Compound, Space group, Theory, Result
RuNb₂Si₂, P4/mbm, r2SCAN, "absorption cross section per particle volume (C_abs/V) for a small sphere immersed in water, 400 to 700 nm 7.7 μm²/μm³; absorption cross section per particle volume (C_abs/V) for a small sphere immersed in water, 700 to 1350 nm 3.2 μm²/μm³"
Hg₂Ag₂KF₇, Imm2, r2SCAN shifted to the HSE06 gap, refractive index for 589 nm light polarised parallel to the a-axis 1.80; refractive index for 589 nm light polarised parallel to the b-axis 1.82; refractive index nc at 589 nm 1.80
Mn₂Ac₂O₃Se₂, I4/mmm, HSE06, calculated lowest direct bandgap 3.16 eV; bandgap calculated with spin–orbit coupling (SOC) 2.68 eV
SrBSe3, P21/c, r2SCAN+rVV10, E_f -1.0 eV/atom
Sr2Ga2O5, Pbca, r2SCAN, mean Sr Bader volume 16.5 Å3; mean Ga Bader volume 9.1 Å3; mean O Bader volume 15.5 Å3
AlTl₂LiF₆, Fm-3m, r2SCAN, calculated minimum direct band gap with spin-orbit coupling 4.62 eV
IrAcF₇, P2₁, r2SCAN shifted to the HSE06 gap, RI (long-wavelength limit) 1.61; optical dielectric constant 2.58; refractive index at 589 nm 1.77; long-wavelength birefringence 0.042; birefringence Δn at 589 nm 0.133; direct absorption edge (α = 1 μm⁻¹) 2.24 eV
VCaTlBr₆, C2/c, r2SCAN+U+rVV10, convex hull distance ΔE_hull 48 meV/atom; D_calc 4.35 g cm⁻³; formation energy per atom including spin-orbit coupling -1.387 eV/atom